With scalar-relativistic MP2, we obtain for the isolated neutral Fe–Pb diatomic system (spin-polarized (unrestricted), lowest state found) (remark: less sure, as one determinant describes the pair poorly; unlike r2SCAN's) a net number of unpaired spins (1 Å apart) of 4, a net number of unpaired spins (1.4 Å apart) of 4, a net number of unpaired spins (1.5 Å apart) of 6 and a net number of unpaired spins (1.6 Å apart) of 6. With scalar-relativistic CCSD(T), we obtain for the isolated neutral Se–Hf diatomic system (spin-polarized (unrestricted), lowest state found) (remark: unlike r2SCAN's) a net number of unpaired spins (0.9 Å apart) of 0.00, a net number of unpaired spins (1.3 Å apart) of 2 and a net number of unpaired spins (1.4 Å apart) of 0.00. Calculations on the isolated neutral Cu–Sb diatomic system (spin-polarized (unrestricted), lowest state found) with scalar-relativistic LDA (remark: unlike r2SCAN's) yield a net number of unpaired spins (0.4 Å apart) of 0.00. Calculations on an isolated pair of neutral F and Mg atoms (lowest electronic state found, spin-unrestricted) with scalar-relativistic r2SCAN yield a net number of unpaired spins (0.4 Å apart) of 3, a net number of unpaired spins (0.45 Å apart) of 1, a net number of unpaired spins (0.5 Å apart) of 1, a net number of unpaired spins (0.6 Å apart) of 1, a net number of unpaired spins (0.7 Å apart) of 1 and a net number of unpaired spins (0.8 Å apart) of 1. Calculations on an isolated pair of neutral Ti and Fe atoms (lowest electronic state found, spin-unrestricted) with scalar-relativistic r2SCAN yield a net number of unpaired spins (0.5 Å apart) of 2, a net number of unpaired spins (0.6 Å apart) of 0.00, a net number of unpaired spins (0.7 Å apart) of 0.00, a net number of unpaired spins (0.8 Å apart) of 0.00, a net number of unpaired spins (0.9 Å apart) of 0.00 and a net number of unpaired spins (1 Å apart) of 0.00. With scalar-relativistic ωB97M-V, we obtain for the isolated neutral Co–Lu diatomic system (spin-polarized (unrestricted), lowest state found) (remark: unlike r2SCAN's) a net number of unpaired spins (0.3 Å apart) of 2. Calculations on the isolated neutral Se–Rb diatomic system (spin-polarized (unrestricted), lowest state found) with scalar-relativistic r2SCAN yield a net number of unpaired spins (2.2 Å apart) of 1 and a net number of unpaired spins (2.4 Å apart) of 1. Calculations on an isolated pair of neutral Cd and Ta atoms (lowest electronic state found, spin-unrestricted) with scalar-relativistic Hartree-Fock (remark: unlike r2SCAN's) yield a net number of unpaired spins (0.4 Å apart) of 3, a net number of unpaired spins (0.7 Å apart) of 5 and a net number of unpaired spins (0.8 Å apart) of 5.